DFT results

[GGA-PBEsol] cubic InAgAuCa in F4̄3m: second-order elastic constant C44 = 31.39 GPa, ν (Hill average) = 0.367, aggregate compressional wave velocity V_P = 3.292 km s⁻¹, S-wave velocity of the polycrystalline material = 1.507 km s⁻¹, θ_D from the mean sound velocity = 184.4 K
[PET-OMAD-S (machine-learned potential)] LaLuW2O8 in C2: bulk modulus B = 98 GPa
[PBEsol+D3(BJ)-ATM] U2N2Te in I4/mmm, (101) surface, 7.3 Å film: net spin moment = 0.8 μ_B/atom
[GGA-PBEsol] Heusler AlCo₂Zr: D(E) averaged from about 0.2 eV below to about 0.2 eV above E_F = 0.482 states/eV per atom, mean Fermi speed = 3.313 10⁵ m/s, spin polarisation in the vicinity of the Fermi level = 59.08 %, maximum atom-resolved spin moment = 0.574 μ_B
[DFT-LDA] ZrIrNiAl in F-43m, (110) surface, 4.4 Å film (remark: doubtful: it includes the strain energy of another functional's geometry): surface formation energy = 2.1 J m-2
[r²SCAN] monoclinic ordered Hg₀.₄Zn₀.₅Cd₀.₁S₀.₆Te₀.₄ in Cm: average distance from Cd to its 4 nearest neighbors = 2.582 Å, average distance from Zn to its 4 nearest neighbors = 2.507 Å
[r²SCAN] rhombohedral ordered LaIn₀.₂₅Ga₀.₇₅(112̄0) surface in R3̄m, 10.6 Å thick: mean nearest-neighbour distance = 3.197 Å, closest atom–atom distance = 3.114 Å
[r²SCAN] MoNi2Si2 in P4/mbm, (100) surface, 13.4 Å film: D(E) averaged from about 0.2 eV below to about 0.2 eV above E_F = 0.438 states/eV per atom
[r²SCAN] congolite (iron chlorine boracite), neutral boron vacancy (site 3 of 3), 48-atom cell, μ_i = μ_i(pure element) (remark: doubtful): formation enthalpy = 5.5 eV
[GGA-PBEsol] Nb3Cr5N4 in P4mm, Ti substituting for Cr (site 2 of 5), 1 in 20 (remark: doubtful): substitution energy = -0.4 eV
[r²SCAN] cubic Rh₂MnSc in Fm3̄m: lowest zone-centre optic mode frequency (negative when imaginary) = 167.6 1/cm
[GGA-PBEsol] tetragonal ZnCoY₂ in P4/mmm, neutral antisite yttrium on the zinc sublattice, 32-atom cell, μ_i = μ_i(pure element): formation enthalpy = 1.9 eV
[HSE] tetragonal magnesium indium selenide (MgIn₂Se₄) in I4̄2m, (101) slab, 5.2 Å thick: theoretical minimum vertical band gap = 2.532 eV
[GGA-PBEsol] tetragonal ordered Zr₀.₂₅Ti₀.₇₅Fe in P4/mmm, neutral antisite titanium on the zirconium sublattice, 32-atom cell, μ_i = μ_i(pure element): formation enthalpy = -0.7 eV
[r2SCAN+rVV10] Mg3MnO4 in Cmmm, Al substituting for Mn, 1 in 8: substitution energy = 0.3 eV
[r²SCAN] monoclinic HfCrCN in Cm: cell length a = 5.435 Å, b-axis length = 3.163 Å, lattice constant c = 5.283 Å
[MS1] Pd₃Rh₂, (0001) surface slab, ~11 Å thick ({111} of the parent cubic lattice), outermost Rh replaced by Ru: D(E) averaged from about 0.2 eV below to about 0.2 eV above E_F = 1.336 states/eV per atom
[PET-MAD-S 1.6 (machine-learned potential)] HfTiRh6 in P4/mmm, neutral Rh-on-Ti antisite, 32-atom cell, from the pure elements: formation enthalpy = 3.2 eV
[r²SCAN] RhNiSi2 in P4mm, Co substituting for Ni, 1 in 8: substitution energy = 0.6 eV
[r²SCAN] MnAlSi in I4mm, (110) surface, 10.6 Å film (remark: doubtful): electron work function = 4.2 eV
[GGA-PBEsol] orthorhombic GaIn₆N₇ in Imm2: theoretical E_gap (HOMO-LUMO) = 0.000 eV
[GGA-PBEsol] MgAu2O4 in C2/c, neutral Mg-on-Au antisite, 28-atom cell, from the pure elements (remark: doubtful: it relaxed to a cell whose proportions differ from the given one's by over 8%): formation enthalpy = -3.2 eV
[HISS] Sr2Sn3O8 in C2/m: theoretical minimum vertical band gap = 5.472 eV
[r2SCAN+rVV10] monoclinic NbTlOBr₄ in C2: mean atomic volume = 27 Å³/atom
[BLYP] monoclinic SnCdGe₂O₆ in C2/c (remark: doubtful: it includes the strain energy of another functional's geometry): formation energy per atom = -1.4 eV/atom
[HSE] trigonal Al₃Pt₂ in P3̄m1, platinum-site tungsten, substitution level 1/18 (remark: doubtful: it includes the strain energy of another functional's geometry): substitution energy = 5.2 eV
[HSE] monoclinic Cr₃Zn₂O₈(100) surface in C2/m, 4.7 Å thick: maximum atom-resolved spin moment = 1.833 μ_B
[HSE] TlVF₂, (112̄0) surface slab, approximately 10 Å thick, indexed in the ordered unit cell, with Al on the outermost Tl sites: net spin moment = 0.7 μ_B/atom
[GGA-PBEsol] MoSiC2 in R3m (remark: doubtful: the average over energy may be far from the value at the Fermi level itself, and can even change the other way): D(E) averaged from about 0.4 eV below to about 0.4 eV above E_F = 0.482 states/eV per atom
[GGA-PBEsol] tetragonal Y₂Ba₃O₆(101) surface in I4/mmm, 8.5 Å thick: surface formation energy = 0.6 J m-2
[GGA-PBEsol] hexagonal SnTi₂(101̄0) surface in P6₃/mmc, 8.1 Å thick: electron work function = 4.2 eV
[r²SCAN] trigonal GaPtSc in P31m, gallium-site cadmium, substitution level 1/9: D(E) averaged from about 0.4 eV below to about 0.4 eV above E_F = 0.557 states/eV per atom